First-principles data

compound; space group; case; theory; result
Al2Se3; Cc, No. 9; -; AMSET without the carriers' screening of phonons (r2SCAN's bands fitted to HSE06's, with spin-orbit coupling); "share of polar phonons in the pure crystal's scattering of holes at 600 K 92 %; ratio of the best axis's peak power factor with holes at 600 K by AMSET to the worst axis's at that doping 32.0; peak power factor with holes at 600 K by AMSET along the best axis 12.4 μW/(cm K²); conductivity with 10¹⁹ holes per cm³ at 600 K by AMSET 4 S/cm; mobility with 10¹⁹ holes per cm³ at 600 K by AMSET 2 cm²/(V s)"
MgCdSi2P4; I-4, No. 82; -; AMSET without the carriers' screening of phonons (r2SCAN's bands fitted to HSE06's, with spin-orbit coupling); "share of polar phonons in the pure crystal's scattering of holes at 600 K 87 %; ratio of the best axis's peak power factor with holes at 600 K by AMSET to the worst axis's at that doping 1.2; peak power factor with holes at 600 K by AMSET along the best axis 29.6 μW/(cm K²); conductivity with 10¹⁹ holes per cm³ at 600 K by AMSET 24 S/cm; mobility with 10¹⁹ holes per cm³ at 600 K by AMSET 15 cm²/(V s)"
CuBe2GaS4; I-42m, No. 121; -; AMSET without the carriers' screening of phonons (r2SCAN's bands fitted to HSE06's, with spin-orbit coupling); "share of polar phonons in the pure crystal's scattering of holes at 600 K 97 %; ratio of the best axis's peak power factor with holes at 600 K by AMSET to the worst axis's at that doping 1.6; peak power factor with holes at 600 K by AMSET along the best axis 15.5 μW/(cm K²); conductivity with 10¹⁹ holes per cm³ at 600 K by AMSET 17 S/cm; mobility with 10¹⁹ holes per cm³ at 600 K by AMSET 11 cm²/(V s)"
Pb2Te3; C2/c, No. 15; temperature: 600, carriers: holes, doping: 19; r2SCAN meta-GGA; "share of polar phonons in the pure crystal's scattering of holes at 600 K 93 %; rate at which polar phonons scatter holes in the pure crystal at 600 K 135.0 per ps; holes' deformation potential 1.7 eV; electronic permittivity, as AMSET was given it 19.5"
AgGaSnSe4; I-4, No. 82; -; AMSET without the carriers' screening of phonons (r2SCAN's bands fitted to HSE06's, with spin-orbit coupling); "share of polar phonons in the pure crystal's scattering of holes at 600 K 92 %; ratio of the best axis's peak power factor with holes at 600 K by AMSET to the worst axis's at that doping 1.1; peak power factor with holes at 600 K by AMSET along the best axis 8.7 μW/(cm K²); conductivity with 10¹⁹ holes per cm³ at 600 K by AMSET 10 S/cm; mobility with 10¹⁹ holes per cm³ at 600 K by AMSET 6 cm²/(V s)"
MgHfN2; I4_1/amd, No. 141; -; AMSET without the carriers' screening of phonons (r2SCAN's bands fitted to HSE06's, with spin-orbit coupling); "share of polar phonons in the pure crystal's scattering of holes at 600 K 98 %; ratio of the best axis's peak power factor with holes at 600 K by AMSET to the worst axis's at that doping 1.3; peak power factor with holes at 600 K by AMSET along the best axis 8.3 μW/(cm K²); conductivity with 10¹⁹ holes per cm³ at 600 K by AMSET 34 S/cm; mobility with 10¹⁹ holes per cm³ at 600 K by AMSET 21 cm²/(V s)"
YNbNi2Sn2; R3m, No. 160; -; AMSET without the carriers' screening of phonons (r2SCAN's bands fitted to HSE06's, with spin-orbit coupling); "share of polar phonons in the pure crystal's scattering of holes at 600 K 82 %; ratio of the best axis's peak power factor with holes at 600 K by AMSET to the worst axis's at that doping 5.2; peak power factor with holes at 600 K by AMSET along the best axis 69.9 μW/(cm K²); conductivity with 10¹⁹ holes per cm³ at 600 K by AMSET 39 S/cm; mobility with 10¹⁹ holes per cm³ at 600 K by AMSET 24 cm²/(V s)"
AgInTeSe; Cc; -; AMSET without the carriers' screening of phonons (r2SCAN's bands fitted to HSE06's, with spin-orbit coupling); "share of polar phonons in the pure crystal's scattering of holes at 600 K 91 %; ratio of the best axis's peak power factor with holes at 600 K by AMSET to the worst axis's at that doping 1.4; peak power factor with holes at 600 K by AMSET along the best axis 15.7 μW/(cm K²); conductivity with 10¹⁹ holes per cm³ at 600 K by AMSET 36 S/cm; mobility with 10¹⁹ holes per cm³ at 600 K by AMSET 23 cm²/(V s)"
Bi3ScS6; P2_1/m, No. 11; temperature: 600, bands: hse06, carriers: holes, doping: 19; AMSET without the carriers' screening of phonons (r2SCAN's bands fitted to HSE06's, with spin-orbit coupling); "share of polar phonons in the pure crystal's scattering of holes at 600 K 97 %; rate at which polar phonons scatter holes in the pure crystal at 600 K 400.5 per ps; conductivity with 10¹⁹ holes per cm³ at 600 K by AMSET 4 S/cm; Seebeck coefficient with 10¹⁹ holes per cm³ at 600 K by AMSET 409 μV/K; ratio of the best axis's peak power factor with holes at 600 K by AMSET to the worst axis's at that doping 22.4"
PbSnS2; Pmc2_1, No. 26; -; AMSET without the carriers' screening of phonons (r2SCAN's bands fitted to HSE06's, with spin-orbit coupling); "share of polar phonons in the pure crystal's scattering of holes at 600 K 95 %; ratio of the best axis's peak power factor with holes at 600 K by AMSET to the worst axis's at that doping 8.2; peak power factor with holes at 600 K by AMSET along the best axis 9.9 μW/(cm K²); conductivity with 10¹⁹ holes per cm³ at 600 K by AMSET 38 S/cm; mobility with 10¹⁹ holes per cm³ at 600 K by AMSET 23 cm²/(V s)"
PbBi2S4; Pnma; -; AMSET without the carriers' screening of phonons (r2SCAN's bands fitted to HSE06's, with spin-orbit coupling); "share of polar phonons in the pure crystal's scattering of holes at 600 K 98 %; ratio of the best axis's peak power factor with holes at 600 K by AMSET to the worst axis's at that doping 1.7; peak power factor with holes at 600 K by AMSET along the best axis 6.0 μW/(cm K²); conductivity with 10¹⁹ holes per cm³ at 600 K by AMSET 18 S/cm; mobility with 10¹⁹ holes per cm³ at 600 K by AMSET 11 cm²/(V s)"
Rh2Sn3S3; R-3, No. 148; -; AMSET without the carriers' screening of phonons (r2SCAN's bands fitted to HSE06's, with spin-orbit coupling); "share of polar phonons in the pure crystal's scattering of holes at 600 K 98 %; ratio of the best axis's peak power factor with holes at 600 K by AMSET to the worst axis's at that doping 1.2; peak power factor with holes at 600 K by AMSET along the best axis 10.9 μW/(cm K²); conductivity with 10¹⁹ holes per cm³ at 600 K by AMSET 171 S/cm; mobility with 10¹⁹ holes per cm³ at 600 K by AMSET 106 cm²/(V s)"
Na2Ga2GeS6; Fdd2, No. 43; -; AMSET without the carriers' screening of phonons (r2SCAN's bands fitted to HSE06's, with spin-orbit coupling); "share of polar phonons in the pure crystal's scattering of holes at 600 K 88 %; ratio of the best axis's peak power factor with holes at 600 K by AMSET to the worst axis's at that doping 2.5; peak power factor with holes at 600 K by AMSET along the best axis 1.2 μW/(cm K²); conductivity with 10¹⁹ holes per cm³ at 600 K by AMSET 1 S/cm; mobility with 10¹⁹ holes per cm³ at 600 K by AMSET 1 cm²/(V s)"
SrAgTeF; P4/nmm, No. 129; -; AMSET without the carriers' screening of phonons (r2SCAN's bands fitted to HSE06's, with spin-orbit coupling); "share of polar phonons in the pure crystal's scattering of holes at 600 K 98 %; ratio of the best axis's peak power factor with holes at 600 K by AMSET to the worst axis's at that doping 76.1; peak power factor with holes at 600 K by AMSET along the best axis 5.2 μW/(cm K²); conductivity with 10¹⁹ holes per cm³ at 600 K by AMSET 10 S/cm; mobility with 10¹⁹ holes per cm³ at 600 K by AMSET 6 cm²/(V s)"
Cd5SeS4; R3m; -; AMSET without the carriers' screening of phonons (r2SCAN's bands fitted to HSE06's, with spin-orbit coupling); "share of polar phonons in the pure crystal's scattering of holes at 600 K 86 %; ratio of the best axis's peak power factor with holes at 600 K by AMSET to the worst axis's at that doping 8.8; peak power factor with holes at 600 K by AMSET along the best axis 3.7 μW/(cm K²); conductivity with 10¹⁹ holes per cm³ at 600 K by AMSET 12 S/cm; mobility with 10¹⁹ holes per cm³ at 600 K by AMSET 8 cm²/(V s)"
Cd2ZnSe3; Cc, No. 9; -; AMSET without the carriers' screening of phonons (r2SCAN's bands fitted to HSE06's, with spin-orbit coupling); "share of polar phonons in the pure crystal's scattering of holes at 600 K 95 %; ratio of the best axis's peak power factor with holes at 600 K by AMSET to the worst axis's at that doping 1.1; peak power factor with holes at 600 K by AMSET along the best axis 9.5 μW/(cm K²); conductivity with 10¹⁹ holes per cm³ at 600 K by AMSET 17 S/cm; mobility with 10¹⁹ holes per cm³ at 600 K by AMSET 11 cm²/(V s)"